Simulation summary

When Ge1 N4 Si2 [P21/m, No. 11] (-3% biaxial strain parallel to (001)) is calculated with HSE06@PBE, the calculated minimum direct energy gap is 5.444 eV.
We ran PET-OMat-S (machine-learned potential) on Ni1 W1 [P4/mmm, No. 123] and found that its arithmetic mean of the Voigt and Reuss shear moduli is 89.55 GPa, its E_VRH is 239.2 GPa, its elastic constant C11 is 414.1 GPa, its elastic constant C12 is 144.6 GPa, its elastic constant C13 is 185.6 GPa and its elastic constant C33 is 323.1 GPa.
When body-centered cubic V is calculated with PBE, the electronic density of states near the Fermi level (within about 0.2 eV) is 1.710 states/eV per atom and the Fermi-surface average of v_F is 4.082 10⁵ m/s.
When Cl1 F6 Pb1 Rb2 [Fm-3m, No. 225] is calculated with PBEsol, the electronic density of states near the Fermi level (within about 0.2 eV) is 0.834 states/eV per atom, the elastic constant C11 is 17.64 GPa, the elastic constant C12 is 22.44 GPa and the elastic constant C44 is -6.14 GPa.
We ran SevenNet-l3i5 (machine-learned potential) on MgCu2Zn3O6 [R3] and found that its arithmetic mean of the Voigt and Reuss shear moduli is 20.70 GPa, its E_VRH is 58.57 GPa, its elastic constant C11 is 149.6 GPa, its elastic constant C12 is 114.3 GPa, its elastic constant C13 is 92.95 GPa and its elastic constant C33 is 135.8 GPa.
We ran WC on Ge2 Nb1 O6 Zr1 [Amm2, No. 38] and found that its electronic density of states near the Fermi level (within about 0.2 eV) is 0.362 states/eV per atom.
We ran PBEsol on Mg1 O2 Zn1 [Pmmn, No. 59] (+1% biaxial strain parallel to (010)) and found that its mean atomic volume is 9.7 Å³ per atom.
When Al1 Cu6 Ge1 [Pmm2, No. 25] (+1% biaxial strain parallel to (100)) is calculated with PBE+D3, the electronic density of states near the Fermi level (within about 0.2 eV) is 0.272 states/eV per atom.
When Ge1 Sc4 Te7 [P-3m1, No. 164] (+1.6% biaxial strain parallel to (0001)) is calculated with rev-vdW-DF2, the length of lattice vector a is 4.194 Å, the c is 23.49 Å, the D_calc is 5.317 g cm⁻³, the avg. NN distance r_NN is 2.902 Å, the shortest Te–X distance (X in the first shell) is 2.848 Å and the largest Te–ligand distance in the first coordination shell is 3.070 Å.
We ran MACE-MPA-0 (machine-learned potential) on Al4 Cd1 Cu1 O8 [F-43m, No. 216] and found that its E_f is -2.49 eV atom⁻¹.
When Ag1 Al2 Ni1 [R3m, No. 160] is calculated with PET-OMat-S (machine-learned potential), the bulk modulus K is 104 GPa.
We ran GW (G0W0 from PBE) on C2 Hf1 Si1 [P3m1, No. 156] (-1.5% biaxial strain parallel to (11-20)) and found that its calculated E_gap is 1.24 eV.
We ran SevenNet-0 (machine-learned potential) on Cl6 K3 La1 [Fm-3m, No. 225] and found that its E_f is -2.16 eV atom⁻¹.
We ran PBEsol+D3(BJ) on Ga8Se7S [P3m1] (-3.6% biaxial strain in the (0001) plane) and found that its calculated E_gap is 1.31 eV.
We ran HSE06@PBE on Ba1 Hf2 O6 Sr1 [P4/mmm, No. 123] (+3% biaxial strain parallel to (110)) and found that its calculated E_gap is 5.06 eV.
We ran PBEsol on F1 Ga1 Mn1 O5 Sr2 [Pmmm, No. 47] (+1.5% [100]/[001] shear strain) (remark: not the ground state) and found that its net magnetization is 0.30 μ_B/atom.
When a 2D slab of Pd1 Pt1 S4 (-3% in-plane biaxial strain) is calculated with PBEsol, the CBM effective mass is 0.49 m₀.
We ran HSE06@PBE on Ge6 Se1 Sn1 Te6 [Cm, No. 8] (under uniaxial strain of +4.5% in the [100] direction, other dimensions fixed) and found that its calculated E_gap is 0.63 eV.
When N1 Ta1 [I41md, No. 109] is calculated with r2SCAN, the calculated minimum direct energy gap is 1.063 eV.
When Li3In [Fm-3m] is calculated with PBEsol, the D_calc is 3.179 g cm⁻³.
When MnPtNi6 [P4/mmm] is calculated with PET-OMat-S (machine-learned potential), the arithmetic mean of the Voigt and Reuss shear moduli is 82.49 GPa, the E_VRH is 215.2 GPa, the elastic constant C11 is 328.3 GPa, the elastic constant C12 is 85.83 GPa, the elastic constant C13 is 146.7 GPa and the elastic constant C33 is 238.3 GPa.
When Li1 Na1 Nb1 O6 Ta1 [R3, No. 146] is calculated with HSE06@PBE, the calculated minimum direct energy gap is 5.119 eV.
When Cd1 S2 Zn1 [P-3m1, No. 164] is calculated with rev-vdW-DF2, the D_calc is 4.504 g cm⁻³, the avg. NN distance r_NN is 2.442 Å, the length of lattice vector a is 4.192 Å, the c is 11.72 Å and the average nearest-neighbor distance at the 4-coordinate S site is 2.512 Å.
When KAgIn2Te4 [I-4] is calculated with LDA, the CBM effective mass is 0.07 m₀.